First-principles data

a 6-atom Cu cluster on bare GaAs(110), lowest form found, unreacted with the surface | DFT (PBEsol) (remark: the same calculation in r2SCAN+rVV10 missed its lab check; an atom lies within the surface; includes a change of depth between the clusters; a larger cell may hold a lower, longer shape; rests on an intact structure that is metastable against reacting with the surface) | E_frag (4 + 2 atoms, fragments adsorbed): 0.43 eV | E_frag (3 + 3 atoms, fragments adsorbed): 1.12 eV
Co_6 on clean RuAl(110), best structure from the search, no reaction with the substrate | DFT (PBEsol) (remark: the same calculation in r2SCAN+rVV10 missed its lab check; a larger cell may hold a lower, longer shape) | E_frag (4 + 2 atoms, fragments adsorbed): 1.11 eV
6-atom Sn cluster on β-Si₃N₄(101̄0) with 4.5 NH₂ and 4.5 NH per nm², best structure from the search, no reaction with the substrate | DFT (PBEsol) (remark: the same calculation in r2SCAN+rVV10 missed its lab check) | E_frag (4 + 2 atoms, fragments adsorbed): 2.60 eV | E_frag (3 + 3 atoms, fragments adsorbed): 3.78 eV
supported Bi_6 cluster on W(110) with a half-monolayer (2×1) adlayer of O in 3-fold hollows, best structure from the search, no reaction with the substrate | r2SCAN+rVV10 (remark: this method missed its lab check; a larger cell may hold a lower, longer shape; the flat form isn't level) | E_frag (4 + 2 atoms, fragments adsorbed): 0.03 eV